Calculated properties

gallium arsenide (GaAs), Be–Sn defect pair (Be<sub>Ga</sub>–Sn<sub>Ga</sub>), Cs geometry, charge q = 0 by DFT-r2SCAN => mean distance from Be to 4 As neighbours (for the defect's Be, 64-site cell, one k-point) 2.290 Å, net spin moment 0 μB